Simulation summary

crystal; symmetry; system; theory; remark; result
orthorhombic CoPdNi₄; Cmmm; biaxially strained by +0.75% in the (001) plane; EAM (force field); -; lowest optical phonon at the zone centre (negative if imaginary) 140.1 cm⁻¹
trigonal Sr₂CoZnO₂Se₂; P3m1; uniaxially strained by -1.5% along [112̄0]; HSE06 hybrid DFT; not the ground state; "largest spin moment on one atom 2.464 μB; energy relative to the unstrained cell 1.222 meV/atom; uniaxial stress, positive in tension -1.265 GPa"
TiRe3S6Te2; P3m1; -; DFT (PBEsol); -; "density of states within about 0.4 eV of the Fermi level 0.649 states/eV per atom; largest spin moment on one atom 0.000 μB"
orthorhombic MgAg₂SiS₄; Pmn2₁; -; DFT (PBEsol); -; energy of formation -0.7 eV per atom
tetragonal Li₄HfS₄; I4̄2m; -; DFT (PBEsol); -; "elastic constant C13 18.06 GPa; elastic constant C33 29.67 GPa; elastic constant C44 10.80 GPa; Poisson's ratio (Hill average) 0.284; longitudinal speed of sound in a polycrystal 3.941 km/s; transverse speed of sound in a polycrystal 2.163 km/s"
rhombohedral ordered Mg₀.₈Zn₀.₂O; R3̄m; biaxially strained by +0.8% in the (0001) plane; DFT (PBEsol); -; volume 10 Å³ per atom
Mg3Au4Zn; P4/mmm; -; r2SCAN meta-GGA; -; energy of formation -0.5 eV per atom
tetragonal SrCdF₄; I4₁/a; constrained to the SrZnF₄ lattice; HISS; -; theoretical band gap 7.7 eV